Computed values

LDA run on wurtzite-type ZnO with sodium substituted on 8.33% and scandium on 8.33% of the cation sites, stress-free, one quasi-random Zn40Na4Sc4O48 cell, single domain (remark: not checked against measurements) finished: piezoelectric stress constant e33 = 1.44 C/m2, piezoelectric stress constant e31 = -0.64 C/m2, piezoelectric stress constant e15 = -0.46 C/m2, clamped-film piezoelectric coefficient e31,f = -1.54 C/m2
r²SCAN+rVV10 run on surface-fluorinated monoclinic ZrO2(-111) (F coverage: 18.0 atoms/nm²), reaction Zr(CH3COO)4* → Zr vacancy + Zr(CH3COO)4(g) at a top Zr atom (originally bonded to 6 F; already out on the surface, 6.4 Å from its lattice site), in a rebuilt form of the surface, 1.33 nm² cell (remark: not checked against measurements; includes a rearrangement of the surface; the surface has many rebuilt forms, and lower ones may exist; the surface is metastable, as it has a lower form) finished: desorption energy (E_des) of the etch product = 4.38 eV